Calculated properties

Formula; Space group; Functional; Effective mass mn* for electrons 8° away from [101] [mₑ]; Effective mass of electrons along the crystallographic b axis [mₑ]; Electron effective mass along a direction 24° from [100] [mₑ]
monoclinic C14H10F6N6; C2/c, no. 15; r²SCAN+rVV10; 3.2; 5.8; 23